Calculated properties

NiHfGe2O7 (P1) by r2SCAN meta-GGA → formation energy -2.19 eV per atom
TiPdPb (Fmm2) by r2SCAN meta-GGA → formation energy -0.34 eV per atom
ZrSnSi2Se6 (Pc) by r2SCAN+rVV10 → formation energy -0.73 eV per atom
Cs₂In₂Sb₂I (No. 71) by r2SCAN+rVV10 → formation energy -0.79 eV per atom